First-principles data

| crystal | symmetry | system | method | remark | result |
|---|---|---|---|---|---|
| gas-phase silyl-transfer TS leading from the reactants IrCl3 and SiHCl3 to the products Ir(SiCl3)Cl2 and HCl | - | on the S = 1 surface | ωB97X-D3(BJ) | - | absolute frequency of the imaginary mode 691 cm^-1; Ir–H bond length (additional bond between the reactants) 1.62 Å; Mayer bond index of the additional Ir–H bond joining the two reactants 0.55; sum of Hirshfeld charges on the atoms of the first reactant -0.11 e; Nα − Nβ on the first reactant fragment 1.96 |
| bare W(110) slab | - | surface W atom (bonded to 10 W, and to Br of the adsorbate; level with the adsorbate-free surface's top heavy atom; one of 4 alike) beside reacted TiBr4 (split into Br2Ti (on W) and 2 × Br (on W)), 0.88 nm⁻² coverage | PBEsol ΔSCF on r2SCAN+rVV10 geometries | its lab check passed, but had no case like this; other products may be lower | W 4f7/2 binding energy (referenced to the Fermi level, calibrated to one measured line) 31.22 eV; EB(W 4f7/2) − EB(substrate W 4f7/2) -0.17 eV |
| rutile germanium dioxide | - | Cu replacing Ge, charge 0, spin 3/2, about Cs symmetry, nucleus: Ge with 6 O at 1.82 to 1.97 Å, 2.95 Å from the atom with the most spin | HSE06 hybrid DFT | - | ⁷³Ge quadrupolar coupling constant 24.8 MHz; asymmetry of the EFG tensor 0.13; net spin within the atom's Voronoi cell -0.009 electrons; l = 0 projected spin population in the atom's PAW sphere -0.004 electrons; atomic p spin population ρp (PAW sphere) -0.007 electrons; d-orbital spin population in the atom's PAW sphere -0.001 electrons |
| 4H-silicon carbide | P6_3mc | pair made of Sc replacing Si and Ti replacing Si, 4H polytype, charge state 0, S = 1/2, both on quasi-cubic Si sites, approximately C1 symmetry | DD-PBE0 on HSE06 geometries | - | summed spin population Σρ(C) 0.86 electrons; summed spin population Σρ(Sc) 0.10 electrons; summed spin population Σρ(Si) 0.04 electrons; summed spin population Σρ(Ti) 0.00 electrons |
| orthorhombic rhodium silicide (RhSi) | Pnma | Os interstitial migration, b is the shortest and c the longest lattice vector | optB86b-vdW on r2SCAN geometries | not checked against measurements | migration barrier Em (∥ [010]) 1.59 eV; migration energy in the (001) plane 2.36 eV; Em (3D) 2.37 eV; transition-state solution energy of Os, highest saddle, vs. elemental bulk Os 5.04 eV; energy of the true interstitial relative to the lowest-energy configuration, in which it occupies a host site 0.47 eV; activation energy for migration as a true interstitial, with no stop on a host atom's site 1.77 eV |
| cubic ScAl | Pm-3m | K diffusion via vacancies, Sc sublattice, paired with V_Sc, rich limits at the elemental references or the onset of spontaneous vacancy formation, other compounds not considered | r2SCAN meta-GGA | this method missed its lab check; the whole cell distorts, so it may depend on the cell's size; may not be converged with the cell's size; an upper bound; diffusion in real samples may be far faster | activation energy of diffusion with equilibrium vacancies, Sc-rich 2.98 eV; activation energy of diffusion with equilibrium vacancies, Al-rich 2.00 eV |
| clean monoclinic HfO2(-111) slab | - | C atom (in C9H21O3Ti; bonded to 3 H and C; one of 6 alike) of the adsorbed product of the step Ti(OiPr)4 → Ti(OiPr)3* + OiPr*, 0.76 nm⁻² coverage | HSE06 ΔSCF on r2SCAN+rVV10 geometries | not checked against measurements; the product may have lower forms | core-level C 1s binding-energy shift (relative to C bonded to 3 H and C in gaseous Ti(OiPr)4) 0.01 eV |
| amorphous In-Ga-Zn-O (In:Ga:Zn = 3:1:1) | - | O atom (bonded to 1 In, 1 Ga and 1 Zn; 3.27 Å from the defect) at interstitial H (charge -1; as a hydroxyl; nearest metals In at 2.7 Å, In at 2.7 Å, In at 2.7 Å, In at 2.8 Å and Ga at 3.1 Å) | HSE06 on r2SCAN geometries | such values missed their lab check; a learned potential made the glass; metals trap two of the electrons, and in HSE06 such forms are almost never as stable as charge +1; includes a lasting rearrangement of the glass | NQCC C_Q for ¹⁷O 5.38 MHz |
| HfZrO4 | Pc | F on O's site next to Sc on Hf's site, polar orthorhombic phase, Hf and Zr in alternate (001) planes, charge -1, spin 1/2, on the O site with 2 Hf and 1 Zr at a mean 2.11 Å, about C1 symmetry, nucleus: Sc with 6 O at 2.11 to 2.34 Å and 1 F at 2.13 Å, part of the defect, 3.97 Å from the atom with the most spin | r2SCAN on HSE06 geometries | not checked against measurements | nuclear quadrupole coupling constant of ⁴⁵Sc 12.7 MHz |
| Ge-H bond oxidation by H2O2 in water (SiGe cluster model Ge(SiH3)2(OH)-H) | - | explicit solvation by 3 extra waters, 1 molar etchant, oxidation in more than one elementary step | r2SCAN-D4/SMD//B3LYP-D4 | this method missed its lab check | ΔG(separated reactants → reactant complex) at 25 °C 15.1 kJ/mol; G_rel of the 1st TS (Ge–O formation with 3-fold H transfer, 25 °C, separated reactants as reference) 85.5 kJ/mol; ΔGIM relative to the sum of the isolated reactants (adduct intermediate, T = 25 °C) 75.0 kJ/mol; ΔG(TS2) vs. separated reactants (H–O forming, Ge–H and O–O breaking, 25 °C) 114.2 kJ/mol; Gibbs free energy of the product complex relative to the separated reactants at 25 °C -365.4 kJ/mol |
| P vacancy-H complex in the near-interface region of coherent In0.5Ga0.5As on (001) InP | - | located in InP, interface 1 at a distance of 2.3 Å | HSE06 hybrid DFT | one site in one model; one charge is only metastable; this method missed its lab check | (+2/+1) charge transition level above the VBM of In0.5Ga0.5As 0.52 eV; (0/-1) charge transition level above the VBM of In0.5Ga0.5As 1.00 eV; (0/-2) charge transition level above the VBM of In0.5Ga0.5As 0.97 eV; (-1/-2) charge transition level above the VBM of In0.5Ga0.5As 0.94 eV |
| amorphous In-Ga oxide (In:Ga = 2:1) | - | O atom (bonded to 4 In; 2.62 Å from the defect) at an O vacancy holding one H (charge +1; as H on metal; the missing O was bonded to 4 In; nearest metals In at 2.2 Å, In at 2.2 Å, In at 2.4 Å, In at 2.6 Å and In at 3.6 Å) | r2SCAN meta-GGA | not checked against measurements; a learned potential made the glass; without the cell's charged background, about 0.2 eV higher per unit of positive charge; with the core hole its sign may differ | initial-state O 1s core-level binding energy shift relative to the O average in the defect-free film 0.05 eV; O 1s binding energy shift without final-state effects, relative to the same atom in the absence of the defect 0.28 eV |
| polar orthorhombic ZrO2 (No. 29) with 3.12% of the anions replaced by N and 1.56% of the O sites vacant to balance charge | - | clamping: polar-phase (001) plane at -2% biaxial strain, orientation: lowest in energy for this phase, cell: Zr32O61N2 | DFT-LDA | not checked against measurements | calculated bandgap (counting any defect levels) 3.30 eV |
| an O vacancy near the interface of amorphous Al2O3 on β-Ga2O3(-201) | - | 5.0 Å into the amorphous Al2O3 from interface 1, total charge +2, reaction: H in the O vacancy + H on a nearby anion → the vacancy + H2 | HSE06 hybrid DFT | one path at one site in one model; not checked against measurements | barrier for the forward reaction 0.33 eV; barrier height for the reverse reaction 1.24 eV; ΔE = E_final − E_initial -0.91 eV |
| the reaction CH2CCHN* → CH2CCN* + H* on Al/Cu-terminated θ-CuAl2(101) | - | - | harmonic transition-state theory on r2SCAN+rVV10//rev-vdW-DF2 | the same calculation in rev-vdW-DF2 missed its lab check on barriers; the surface itself rearranges | log10 k_fwd (s⁻¹) at 200 °C -0.6; log10 k_fwd (s⁻¹) at 300 °C 1.8; log10 k_fwd (s⁻¹) at 400 °C 3.6; log10 of the reverse rate constant in s⁻¹ at 300 °C, per site at unit coverages 5.6 |
| α-Al2O3 | R-3c | Au on Al's site, net spin 1 μB at charge +1 and 2 μB at charge 0 | HSE06 hybrid DFT | from an extrapolated curve; such barriers missed their lab check, and real ones can be far lower | ΔEb for hole capture, q = 0 (classical, from potential energy curves along the configuration coordinate) 0.29 eV |
| one Pb atom adsorbed on bare β-Mo2N-type tetragonal W2N(001) | - | - | r2SCAN+rVV10 | this method missed its lab check on metal adatoms; the slab's magnetism may be an artefact; the surface is metastable, as it has a lower form | energy change on adsorbing an isolated atom on the surface (negative if bound) -4.348 eV |
| bare Rh(111) | - | C atom (in C4CrO4; bonded to O and Cr, and to 2 Rh of the surface) of reacted Cr(CO)6 (split into C4CrO4 (on Rh) and 2 × CO (on Rh)), coverage 1.01 per nm² | r2SCAN on r2SCAN+rVV10 geometries | other products may be lower | Bader charge on C in the ground state 0.60 e; Bader charge on C in the core-hole state, including the charge of the hole -0.10 e; adsorbate Bader electron gain in the core-hole state (overstates charge transfer) 1.08 |
| hexagonal tantalum disilicide (TaSi2) | P6_222 | Ir diffusion via vacancies, Si sublattice, paired with V_Si, rich limits at the elemental references or the onset of spontaneous vacancy formation, other compounds not considered | RPBE on r2SCAN geometries | the same calculation in r2SCAN missed its lab check; diffusion in real samples may be far faster | activation energy of diffusion with equilibrium vacancies, Ta-rich 1.79 eV; activation energy of diffusion with equilibrium vacancies, Si-rich 2.46 eV |
| aqueous Si(GeH3)2(OH)-GeH3 + HF + H3O⁺ reaction (Si–Ge cleavage, SiGe cluster model) | - | associative route in 1 M pre-associated etchant with 3 extra explicit solvent waters | ωB97M-V/SMD//B3LYP-D4 | this method missed its lab check; ωB97M-V's barriers for Ge and SiGe are far above those from measured etch rates | largest free energy barrier at 25 °C measured from the reactants or any preceding minimum 102.5 kJ/mol; log₁₀(k_TST/s⁻¹) per bond (25 °C, [preassociated etchant] = 1 M) -5.2 |
| Ge(100)-(2×1) with one SH and one H on each dimer, all SH on the same side of the dimer row | - | recoil ejection of H from the surface, one trajectory with 4.562 eV imparted along the outward normal to the topmost atom, H, held to the surface by 1 H-S bond, 1.28 nm² surface cell at 0 K | r2SCAN molecular dynamics | - | kinetic energy of H along the surface normal at t = 1.86 fs 3.99 eV; kinetic energy of H along the surface normal at t = 3.95 fs 2.50 eV; kinetic energy of H along the surface normal at t = 6.58 fs 1.08 eV; kinetic energy of H along the surface normal at t = 11.15 fs 0.38 eV; kinetic energy of H along the surface normal at t = 18.01 fs 0.22 eV |
| decomposition of Al(CH3)2Cl* to Al(CH3)2* + Cl* over Al/Rh-terminated RhAl(110) in the presence of preadsorbed atomic fluorine (11.9 atoms/nm²) | - | periodic surface cell of 1.01 square nanometres | optB88-vdW//rev-vdW-DF2 | the same calculation in rev-vdW-DF2 missed its lab check on clean surfaces' barriers; the layer has a lower arrangement that the search missed; the surface itself rearranges; may include a further rebuilding of the surface; it binds differently on the clean surface | transition-state energy relative to that on the clean surface, both referenced to the gas phase -0.22 eV |
| amorphous In-Ga-Zn-O (In:Ga:Zn = 1:3:6) | - | Ga atom (with a share of the trapped electrons; neighbours O at 1.85, 1.95, 1.95 and 2.12 Å; nearest metal In at 2.74 Å; 1.94 Å from the defect) at an O vacancy with one H 2.4 Å away (charge -1; as H on metal; the missing O was bonded to 2 In, 1 Ga and 1 Zn; the metals nearest to the vacant site are In at 1.7 Å, Ga at 1.9 Å, Zn at 2.3 Å, In at 2.6 Å and Zn at 3.4 Å) | HSE06 on r2SCAN geometries | such values missed their lab check; a learned potential made the glass; it may ionize in a larger cell; metals trap two of the electrons, and in HSE06 such forms are almost never as stable as charge +1 | ⁷¹Ga C_Q -12.1 MHz; asymmetry ηQ of the quadrupole coupling tensor 0.46 |
| slab of GaN(0001) passivated with NH2 on ¾ of its uppermost Ga atoms and NH3 on the remaining ¼, at an added HCl coverage of 1.9 per nm² | - | in-plane supercell area: 1.05 nm2 | r2SCAN+rVV10 | a rebuilt layer, which a real surface needn't reach; the polar slab has an unscreened field | Bader charge state (average net charge) of newly added H attached to 1 N 0.36 e; d(H-N), mean for added H bonded to 1 N 1.018 Å |
| the gas-phase dissociative electron attachment e⁻ + Zr(vinyl)(NMe2)3 → Zr(NMe2)3 + C2H3⁻ | - | - | PBE0-D3(BJ)//ωB97X-D3(BJ) | not checked against measurements | 0 K thermochemical limit for the reaction 2.93 eV |
| Si(100)-(2×1):H with one H bonded to each Si of every dimer | - | band of the Mo-Si stretch of Si bonded to Mo and three Si (mixed with the motion of the slab's own bonds; one mode per cell) at the reacting site after the step Si-H* + Mo(NtBu)2(NMe2)2 → Si-Mo(NtBu)2(NMe2)* + HNMe2, slab model with a cell area of 1.2 nm² | rev-vdW-DF2 | the product may have lower forms | mean bond length ⟨r⟩ of the stretching bonds 2.624 Å |
| the second transition state in the aqueous cleavage of the Si-C bond of Si(OH)F2-CH2SiH3 (a cluster model of SiC or SiCO) by HF with H3O⁺ | - | 3 further explicit waters, etchant at 1 mol/L, its parts already together, associative path; at this point: Si-O forms, Si-C breaks and H transfer | ωB97M-V/SMD//B3LYP-D4 | - | Wiberg bond order (WBO) of the silicon–carbon bond to the leaving group 0.49; IAO atomic charge at the Si centre 1.97 e; leaving-carbon IAO charge -1.07 e |
| wurtzite aluminum nitride | - | pair made of B replacing Al and Si replacing Al, charge 0, spin 1/2, about C1 symmetry, nucleus: Al with 4 N at 1.88 to 1.93 Å, 2.48 Å from the atom with the most spin | PBEsol on HSE06 geometries | the isotropic part lacks core polarization | ²⁷Al isotropic hyperfine coupling constant -2.09 MHz; ²⁷Al dipolar hyperfine coupling b (A∥ = a_iso + 2b) 5.50 MHz |
| CH3C on the Al-terminated (100) surface of NiAl | - | - | RPBE//rev-vdW-DF2 | the same calculation in rev-vdW-DF2 missed its lab check; some starts fell apart, so it may be short-lived | formation energy w.r.t. CH4(g) + H2(g) 1.87 eV |
| adsorbate-free Ir(111) surface | - | ordered monolayer of the alkyne C6H10 (R-C≡CH → RCC* + ½ H2, R = butyl), 5.24 × 10¹⁴ molecules/cm², 1 per cell | rev-vdW-DF2 | this kind of calculation missed its lab check | adlayer thickness from the outermost atom of the uncoated surface to that of the adsorbates, disregarding hydrogen 7.1 Å |
| CuAu-I ordered In0.5Ga0.5As | P-4m2 | pair made of Be replacing Ga and S replacing As, In and Ga in alternate (001) planes (the real alloy is mostly random), charge 0, Cs symmetry, atom: the defect's Be, with 1 S and 3 As as neighbours | r2SCAN meta-GGA | - | Einstein wavenumber ν̃_E in the stiffest direction with the remaining atoms held fixed 423 cm^-1; middle principal Einstein frequency of the atom with the rest of the lattice held fixed 414 cm^-1; lowest vibrational wavenumber from the single-atom partial Hessian (all other atoms frozen) 306 cm^-1 |
| a-Ga-Zn-O (cation ratio Ga:Zn = 5:1) | - | O atom (bonded to 3 Ga; 2.61 Å from the defect) at interstitial H (charge -1; as H on metal; nearest metals Ga at 1.6 Å, Ga at 1.7 Å, Ga at 2.8 Å, Ga at 3.0 Å and Ga at 3.1 Å) | LAK on r2SCAN geometries | such values missed their lab check; a learned potential made the glass; usually not the lowest form at this charge | NQCC C_Q for ¹⁷O 5.27 MHz |